First-principles data

PBEsol on HSE06 geometries run on 4H-SiC, titanium-vacancy pair (Ti_Si–Vac_C), 4H polytype, charge +1, spin 1/2, on the hexagonal site of C and the quasi-cubic site of Si, about Cs symmetry, nucleus: Si with 3 C at 1.85 to 1.88 Å, 3.0 Å from the atom with the most spin, mean of 2 alike finished: Voronoi atomic spin population ρ = 0.064 electrons
DD-PBE0 on HSE06 geometries run on monoclinic Ga2O3, nitrogen interstitial (N_i), charge +1, spin 1, about Cs symmetry, nucleus: Ga with 5 O at 1.91 to 2.09 Å and 1 N at 2.04 Å, 2.04 Å from the atom with the most spin, mean of 2 alike finished: Voronoi atomic spin population ρ = 0.037 electrons
r²SCAN on HSE06 geometries run on monoclinic HfO2 [P21/c], interstitial N, charge +2, spin 1/2, about C1 symmetry, nucleus: Hf with 7 O at 2.06 to 2.27 Å and 1 N at 2.40 Å, 2.4 Å from the atom with the most spin finished: Voronoi atomic spin population ρ = -0.008 electrons
HSE06 run on alpha-quartz SiO2 [P3221], vacancy of O, charge -1, spin 1/2, about C1 symmetry, nucleus: Si with 3 O at 1.66 to 1.70 Å and 1 Si at 2.43 Å, 2.43 Å from the atom with the most spin (remark: a lower, rearranged state exists) finished: Voronoi atomic spin population ρ = 0.291 electrons, site-projected net spin of s character (PAW sphere) = 0.063 electrons, p contribution to the site's PAW-sphere spin magnetisation = 0.061 electrons, d-orbital spin population in the atom's PAW sphere = 0.014 electrons
r²SCAN on HSE06 geometries run on diamond cubic Si [Fd-3m], Rh on Si's site, charge 0, spin 1/2, about C3v symmetry, nucleus: Si with 4 Si at 2.34 to 2.35 Å, 2.34 Å from the atom with the most spin, mean of 3 alike (remark: sensitive to the k-mesh) finished: Voronoi atomic spin population ρ = 0.011 electrons
PBEsol on HSE06 geometries run on InGaZnO4 [P2/m], N on O's site next to Si on Ga's site, Ga and Zn ordered in rows, charge +1, spin 1/2, on the O site with 2 Ga and 2 Zn at a mean 2.03 Å, about C1 symmetry, nucleus: In with 6 O at 2.13 to 2.28 Å, 3.26 Å from the atom with the most spin finished: Voronoi atomic spin population ρ = -0.001 electrons
r²SCAN on HSE06 geometries run on monoclinic ZrO2 [P21/c], As on Zr's site, charge -2, spin 1/2, about C1 symmetry, nucleus: O with 3 Zr at 2.05 to 2.16 Å, 2.42 Å from the atom with the most spin (remark: this charge is never the stable one) finished: Voronoi atomic spin population ρ = 0.041 electrons
HSE06 run on zinc blende Si0.5Ge0.5, vacancy-hydrogen pair (Vac_Si–H_i), an ordered alloy, charge -1, spin 1, about C3v symmetry, nucleus: Ge with 3 Si at 2.40 to 2.43 Å and 1 H at 2.74 Å, with the most spin, mean of 3 alike finished: Voronoi atomic spin population ρ = 0.300 electrons, site-projected net spin of s character (PAW sphere) = 0.058 electrons, p contribution to the site's PAW-sphere spin magnetisation = 0.134 electrons, d-orbital spin population in the atom's PAW sphere = 0.001 electrons
HSE06 run on β-Si3N4, boron-carbon pair (B_Si–C_N), charge +1, spin 1/2, on the N site with 3 Si at a mean 1.73 Å, about C1 symmetry, nucleus: Si with 4 N at 1.70 to 1.90 Å, 2.71 Å from the atom with the most spin finished: Voronoi atomic spin population ρ = 0.006 electrons, site-projected net spin of s character (PAW sphere) = 0.001 electrons, p contribution to the site's PAW-sphere spin magnetisation = 0.001 electrons, d-orbital spin population in the atom's PAW sphere = 0.001 electrons
DD-PBE0 on HSE06 geometries run on hexagonal La2O3, aluminum atom occupying a lanthanum lattice site (Al_La), charge -1, spin 1/2, about Cs symmetry, nucleus: La with 7 O at 2.34 to 2.88 Å, 3.74 Å from the atom with the most spin (remark: the cell is far too small for this state) finished: Voronoi atomic spin population ρ = 0.105 electrons
DD-PBE0 on HSE06 geometries run on ordered Hf0.5Zr0.5O2 [Pc], aluminum-vacancy pair (Al_Zr–Vac_O), polar orthorhombic phase, Hf and Zr in alternate (001) planes, charge +2, spin 1/2, on the O site with 2 Hf and 2 Zr at a mean 2.19 Å, about C1 symmetry, nucleus: Hf with 7 O at 2.02 to 2.34 Å, 2.34 Å from the atom with the most spin finished: Voronoi atomic spin population ρ = -0.006 electrons
HSE06 run on wurtzite ZnO, cobalt atom occupying a zinc lattice site (Co_Zn), charge 0, spin 3/2, about C3v symmetry, nucleus: Co with 4 O at 1.97 to 1.99 Å, part of the defect and with the most spin finished: Voronoi atomic spin population ρ = 2.730 electrons, site-projected net spin of s character (PAW sphere) = 0.009 electrons, p contribution to the site's PAW-sphere spin magnetisation = 0.047 electrons, d-orbital spin population in the atom's PAW sphere = 2.628 electrons
HSE06 run on zinc-blende GaP [F-43m], vacancy of Ga, charge 0, spin 3/2, about Td symmetry, nucleus: Ga with 4 P at 2.36 to 2.38 Å, 2.36 Å from the atom with the most spin, mean of 12 alike finished: Voronoi atomic spin population ρ = 0.015 electrons, site-projected net spin of s character (PAW sphere) = -0.002 electrons, p contribution to the site's PAW-sphere spin magnetisation = 0.005 electrons, d-orbital spin population in the atom's PAW sphere = 0.009 electrons
r²SCAN on HSE06 geometries run on wurtzite AlN [P63mc], interstitial C, charge +1, spin 1/2, about Cs symmetry, nucleus: Al with 4 N at 1.86 to 1.90 Å, 4.46 Å from the atom with the most spin, mean of 2 alike finished: Voronoi atomic spin population ρ = 0.003 electrons
HSE06 run on bixbyite Y2O3, yttrium vacancy defect (Vac_Y), charge 0, spin 1/2, on the Y site with 6 O at a mean 2.28 Å, about C2 symmetry, nucleus: Y with 6 O at 2.16 to 2.57 Å, 2.57 Å from the atom with the most spin, mean of 2 alike finished: Voronoi atomic spin population ρ = -0.001 electrons, d-orbital spin population in the atom's PAW sphere = -0.001 electrons
PBEsol on HSE06 geometries run on sinoite (Si2N2O), carbon-vacancy pair (C_N–Vac_N), charge -1, spin 1/2, about C1 symmetry, nucleus: Si with 1 O at 1.62 Å and 3 N at 1.70 to 1.72 Å, 2.95 Å from the atom with the most spin finished: Voronoi atomic spin population ρ = 0.013 electrons